Computed values

Within rev-vdW-DF2, Mg grown pseudomorphically on Mo(100) (remark: the same calculation in r2SCAN+rVV10 missed its lab check on wetting) is found to have a formation energy per atom of monolayer 1 relative to the unstrained bulk metal (negative = wetting) of -1.19 eV, a formation energy per atom of monolayer 2 relative to the unstrained bulk metal of 0.02 eV, a formation energy per atom of monolayer 3 relative to the unstrained bulk metal of 0.05 eV, a change in surface energy on adding the first monolayer, relative to the bulk metal of -1.92 J m⁻², an E$_{b}$(1 ML) = (E$_{slab}$ + N E$_{atom}$ − E$_{ML}$/slab)/N of 2.56 eV and an energy of the substrate-capped first monolayer relative to the uncapped overlayer, per film atom of 2.91 eV.

Within transition-state theory on rev-vdW-DF2//r2SCAN+rVV10, HfCl4 adsorbed on a full inhibitor layer of (dimethylamino)trimethylsilane (bound by SiMe3(NMe2) + H* → SiC3H9* + C2H7N; 2.7 per nm²), less one molecule per cell, on amorphous Al$_{2}$O$_{3}$ with 7.2 OH per 100 Å² of surface (1.11 nm² cell) (remark: not checked against measurements; one patch of a glass that a learned potential made; the slab has a lower form; with estimated vibrations) is found to have an E$_{a}$(molecular desorption, 250 °C) in the Arrhenius rate law of 1.57 eV, a log10 of the molecular desorption rate constant in s⁻¹ at 150 °C of -0.4, a log10 of the molecular desorption rate constant in s⁻¹ at 250 °C of 3.2 and a log10 of the molecular desorption rate constant in s⁻¹ at 350 °C of 5.6.

Within PW6B95-D3(BJ)//ωB97X-D3(BJ), the post-reactive complex for ZrF$_{4}$ + Al(C$_{2}$H$_{5}$)$_{3}$ → Zr(C$_{2}$H$_{5}$)F$_{3}$ + Al(C$_{2}$H$_{5}$)$_{2}$F (ligand exchange, gas phase) (singlet) (remark: not checked against measurements) is found to have a ΔH_298 with respect to the isolated reactants of -139.9 kJ/mol.

the O impurity in a Σ5(001) twist boundary of FCC Rh (1.38 solute atoms per nm²) was studied in r2SCAN (remark: this method missed its lab check), where its E$_{seg}$ at the most stable site (reference: most stable site in bulk Rh, negative = bound) equals -1.05 eV.

a copper adatom on tantalum (100) was studied in r2SCAN+rVV10 (remark: this method missed its lab check on barriers), where its lowest hopping diffusion barrier equals 0.747 eV.

The reaction ZrCl3* + F* + HCl(g) → ZrCl4* + HF(g) at a top Zr atom (originally bonded to 6 F) on β-ZrF4(100) (1.54 nm² cell) was studied in r2SCAN+rVV10 (remark: not checked against measurements; a state may be metastable), where its ligand-uptake reaction energy equals 0.81 eV.

Within HSE06 ΔSCF on r2SCAN+rVV10 geometries, a C atom (in C2H6O2Si; bonded to 3 H and O; one of 2 alike) of the adsorbed product of the step O-Si(nPr)(OMe)2* + H → O-Si(OMe)2* + C3H8 (earlier: Si(nPr)(OMe)3 binds at O-H and loses OMe as MeOH) on OH-terminated α-cristobalite SiO$_{2}$(101) bearing 4.9 single Si–OH groups per square nanometer (coverage 0.61 per nm²) (remark: its lab check passed, but had no case like this; the product may have lower forms) is found to have an E$_{B}$(C 1s) (adsorbate-free surface E$_{vac}$ = 0, calibrated to one experimental line) of 292.44 eV.

a neutral Ar atom interacting with a neutral Cs atom in vacuum (lowest electronic state found, spin-unrestricted) was studied in scalar-relativistic r2SCAN, where its ⟨S^2⟩ at 1.2 Å separation equals 3.76, its ⟨S^2⟩ at 1.3 Å separation equals 0.77, its ⟨S^2⟩ at 1.4 Å separation equals 0.83, its ⟨S^2⟩ at 1.5 Å separation equals 0.75, its ⟨S^2⟩ at 1.6 Å separation equals 0.75 and its ⟨S^2⟩ at 1.8 Å separation equals 0.75.

Within r2SCAN, a Ga atom (bonded to 5 O; 3.75 Å from the defect) at an O vacancy (charge +2; the missing O was bonded to 3 In and 1 Ga; nearest metals Ga at 2.1 Å, In at 2.5 Å, In at 2.5 Å, In at 2.6 Å and Zn at 2.8 Å) in a-InGaZnO (In:Ga:Zn = 4:1:1) (remark: not checked against measurements; a learned potential made the glass; without the cell's charged background, about 0.2 eV higher per unit of positive charge; with the core hole its sign may differ) is found to have a Ga 1s binding energy shift in the initial-state approximation, relative to the Ga mean in the pristine film of 0.36 eV and a change in the atom's initial-state Ga 1s binding energy on introducing the defect of 0.11 eV.

the Se vacancy in free-standing puckered monolayer SnSe was studied in r2SCAN+rVV10 + SOC (remark: one charge is never the lowest in HSE06 (negative U); an unsure charge correction; such values missed their lab check), where its charge-state transition level (−/2−) referenced to the VBM equals 0.94 eV, its charge-state transition level (−/2−) under the CBM equals 0.36 eV and its (-1/-2) charge transition level relative to the vacuum level equals -3.70 eV.

A Hf vacancy in hafnium silicate (space group I4$_{1}$/amd) (charge +2, spin 1, about C2 symmetry, nucleus: O with 1 Si at 1.70 Å and 1 Hf at 2.34 Å, with the most spin, mean of 2 alike) was studied in HSE06 (remark: the state is in doubt), where its ¹⁷O isotropic hyperfine coupling constant equals -21.9 MHz, its uniaxial hyperfine constant b of the oxygen-17 nucleus (A∥ = a + 2b) equals -65.2 MHz, its ¹⁷O quadrupolar coupling constant C$_{Q}$ equals -14.4 MHz, its quadrupole asymmetry parameter equals 0.34, its net spin within the atom's Voronoi cell equals 0.876 electrons and its atomic s spin population ρ$_{s}$ (PAW sphere) equals 0.012 electrons.

Within r2SCAN, Ru substituting for W at the unstable stacking fault for 1/2[1$\bar{1}$1] slip on (110) in tungsten (space group Im$\bar{3}$m) (remark: not checked against measurements) is found to have a ΔE$_{seg}$ (site adjacent to the fault plane, nearest position, negative = segregation favored) of -0.764 eV and a change in fault energy per 1% of sites, estimated for a dilute random solid solution of -50.5 mJ/m².

The reaction N-MoF5* + N2H4 → N-MoF4(NHNH2)* + HF (co-reactant's ligand exchange; following N-H* + MoF6 → N-MoF5* + HF; the grafted Mo is bonded to one N of the surface; one surface proton has also moved) on beta-Si$_{3}$N$_{4}$ (0001) surface, 6.0 NH$_{2}$/nm² + 6.0 NH/nm² (1.50 nm² cell) was studied in rev-vdW-DF2//r2SCAN+rVV10 (remark: r2SCAN+rVV10 missed its lab check on barriers; a higher saddle may lie on the way; the saddle covers only a later part of the step), where its activation energy from the adsorbed state equals 0.49 eV, its ΔE$_{TS}$ with reactants at infinite separation as reference equals -0.12 eV, its ΔE‡_rev (adsorbed products) equals 0.48 eV and its energetic span δE, max(E$_{j}$ − E$_{i}$) with state j after state i, desorption included equals 0.67 eV.

Within r2SCAN, H in an interstitial position next to H in an interstitial position in monoclinic hafnia (in its lowest form at each charge) (remark: the pair may not be bound; not checked against measurements) is found to have an Ω$_{rel}$ for q = +2 with E$_{F}$ at the valence-band maximum of 0.2 Å^3, an Ω$_{rel}$ for q = +2 with E$_{F}$ at the conduction-band minimum of 1.9 Å^3, a dΔE_f/dε for (001) in-plane biaxial strain (positive in tension), q = +2, ε$_{F}$ = 0 at the VBM of -75 meV/% and a formation energy change per unit tensile strain under [100] uniaxial stress, q = +2, E$_{F}$ at the valence band maximum of 51 meV/%.

conversion of the ring species cyclo[CH$_{2}$CH$_{2}$CH$_{2}$CH$_{2}$CH$_{2}$]* to cyclo[CH$_{2}$CH$_{2}$CH$_{2}$CH$_{2}$CH]* with release of H* onto Co/Si-terminated CoSi(100) was studied in harmonic transition-state theory on optB88-vdW//rev-vdW-DF2 (remark: the same calculation in rev-vdW-DF2 missed its lab check on barriers), where its log₁₀ of the forward rate constant k$_{f}$ (s⁻¹) at 200 °C equals 4.8, its log₁₀ of the forward rate constant k$_{f}$ (s⁻¹) at 300 °C equals 6.0, its log₁₀ of the forward rate constant k$_{f}$ (s⁻¹) at 400 °C equals 7.0, its log10 of the reverse rate constant in s⁻¹ at 300 °C, per site at unit coverages equals 8.1 and its log10 γ at 300 °C, γ = reaction probability per gas-surface collision equals -4.0.

the Ru(CH$_{2}$CHCCH$_{2}$)/Ru(10$\bar{1}$5) adsorption system was studied in RPBE//rev-vdW-DF2 (remark: the same calculation in rev-vdW-DF2 missed its lab check), where its formation energy (reference species: Ru(s), CH$_{4}$(g), H$_{2}$(g)) equals 4.38 eV.